Computed values

When the reaction F* + MoOCl4 → MoOFCl4* (bound by one of its O in the place of that F) on amorphous SiO2 slab terminated by 4.1 F per nm² (A = 1.45 nm² per cell) is calculated with r2SCAN+rVV10 (remark: one patch of a glass that a learned potential made; the slab has a lower form), the d(Mo–F) of the new bond in the product is 1.87 angstrom and the d(O–Si) of the new bond in the product is 1.62 angstrom.
When the reaction [C8H17O3P]H* + MoO2Cl2 → [C8H17O3P]MoOCl2(OH)* at a full inhibitor layer of octylphosphonic acid (bound by OctPO3H2 → PC8H18O3* + ½ H2; 5.0 per nm²) on bare TiN(100) (1.78 nm² cell) is calculated with r2SCAN+rVV10, the qB(reacting H, TS) from Bader charge analysis is 0.64 e and the qB(reacting Mo, TS) from Bader charge analysis is 2.29 e.
When SiH3(NSi2H6) adsorbed on a full inhibitor layer of butanethiol (bound by BuSH → C4H9S* + ½ H2; 6.1 per nm²), less one molecule per cell, on clean W(110) (A = 1.48 nm² per cell) is calculated with transition-state theory on optB88-vdW//r2SCAN+rVV10 (remark: not checked against measurements; the reference layer relaxed to a lower form; with estimated vibrations), the log10 k_des (k_des in s⁻¹) for desorption of the intact molecule at 150 °C is 10.5, the log10 k_des (k_des in s⁻¹) for desorption of the intact molecule at 250 °C is 11.6 and the log10 k_des (k_des in s⁻¹) for desorption of the intact molecule at 350 °C is 12.3.
When the reaction Si-H* + Hf(MeCp)2Me(OMe) → Si-Hf(MeCp)2(OMe)* + CH4 (Hf(MeCp)2Me(OMe) = methoxo(methyl)bis(methylcyclopentadienyl)hafnium) on Si(100)-2×1 fully covered by H–Si–Si–NH2 dimers with the same orientation along the row (1.18 nm² slab cell, gas phase at 10 Pa) is calculated with transition-state theory on optB88-vdW//r2SCAN+rVV10 (remark: r2SCAN+rVV10 missed its lab check on sticking probabilities; crowded by its periodic images; with estimated vibrations), the log10 of the net turnover frequency in s⁻¹ at 150 °C, neglecting competing reactions is -11.1, the log10 of the net turnover frequency in s⁻¹ at 250 °C, neglecting competing reactions is -9.8, the log10 of the net turnover frequency in s⁻¹ at 350 °C, neglecting competing reactions is -8.9 and the log10 of the net turnover frequency in s⁻¹ at 450 °C, neglecting competing reactions is -8.2.
When H2O adsorbed on a full inhibitor layer of methanesulfonic acid (bound by MeSO3H → CH3SO3* + ½ H2; 5.7 per nm²) on bare Ru(0001) (1.57 nm² cell) is calculated with RPBE//r2SCAN+rVV10 (remark: r2SCAN+rVV10 missed its lab check on layers' densities and losses; the reference surface relaxed to a lower form), the E_ads of the molecule (negative = bound) is -0.31 eV.
When tetrakis(dimethylamido)hafnium adsorbed on a full inhibitor layer of octylphosphonic acid (bound by OctPO3H2 + NH2* → PC8H18O3* + NH3; 4.3 per nm²), less one molecule per cell, on a-Si3N4 surface bearing 4.3 NH2 groups and 4.3 NH groups per nm² (1.16 nm² slab cell, gas phase at 10 Pa) is calculated with transition-state theory on HSE06-D3(BJ)//r2SCAN+rVV10 (remark: not checked against measurements; one patch of a glass that a learned potential made; the reference layer relaxed to a lower form; the slab has a lower form; with estimated vibrations), the log10 of the equilibrium fractional coverage by the intact molecule at 250 °C, ignoring reactions is -9.7.
When (cyclopentadienyl)trimethoxohafnium adsorbed on a full inhibitor layer of (dimethylamino)trimethylsilane (bound by SiMe3(NMe2) + H* → SiC3H9* + C2H7N; 2.5 per nm²) on amorphous HfO2 with 6.7 OH/nm² (A = 1.19 nm² per cell) is calculated with r2SCAN+rVV10 (remark: one patch of a glass that a learned potential made), the shortest O–H distance between the molecule and the surface (O in the molecule, H in the surface) is 2.15 angstrom, the height of the precursor's Hf relative to the undisturbed layer's topmost non-H atom is -0.2 angstrom and the total Bader charge of the adsorbed molecule is -0.01 e.
When the reaction HfCl4 → HfCl3* + Cl* at a full inhibitor layer of butyltrihydroxysilane (bound by Si(nBu)(OH)3 → SiC4H11O3* + ½ H2; 5.4 per nm²) on clean Cu(111) (1.48 nm² slab cell, gas phase at 10 Pa) is calculated with transition-state theory on rev-vdW-DF2//r2SCAN+rVV10 (remark: not checked against measurements; from a constrained structure, not a true saddle; includes a rearrangement of the surface; other bonds change too; the product can fall back, so it assumes a further step that takes 1 s; the reference layer relaxed to a lower form; the top may be a constrained point on the way into the layer; with estimated vibrations), the log10 of the net turnover frequency in s⁻¹ at 150 °C, neglecting competing reactions is -21.3, the log10 of the net turnover frequency in s⁻¹ at 250 °C, neglecting competing reactions is -19.5 and the log10 of the net turnover frequency in s⁻¹ at 350 °C, neglecting competing reactions is -18.3.
When the reaction O-H* + MoO2Cl2 → O-MoOCl2(OH)* on Si0.5Ge0.5(100):OH,H with OH on Si and H on Ge in each dimer, alternating sides along the row (A = 1.22 nm² per cell) is calculated with optB88-vdW//r2SCAN+rVV10 (remark: r2SCAN+rVV10 missed its lab check on barriers; one random arrangement of the alloy), the ΔETS (vs. separated reactants) is -0.05 eV.
When the reaction ZnEt2 → ZnEt* + Et* (ZnEt2 = diethylzinc) at a full inhibitor layer of butanethiol (bound by BuSH → C4H9S* + ½ H2; 5.9 per nm²) on bare Mo(110) (1.54 nm² cell) is calculated with r2SCAN+rVV10 (remark: not checked against measurements; from a constrained structure, not a true saddle; the inhibitors move aside, over an unknown barrier; the top may be a constrained point on the way into the layer), the ΔETS (vs. separated reactants) is 1.22 eV and the TS energy on the inhibited surface relative to that on the uninhibited surface, each at its best site is 3.23 eV.
We ran transition-state theory on r2SCAN+rVV10 on H2 adsorbed on hydroxylated monoclinic ZrO2(-111), with 4.5 bridging OH per nm², carrying the product of O-H* + Ru(cymene)(chd) → O-Ru(cymene)(chd·H)* (1.33 nm² slab cell, gas phase at 10 Pa) (remark: not checked against measurements) and found that its log10 of the equilibrium fractional coverage by the intact molecule at 250 °C, ignoring reactions is -8.7.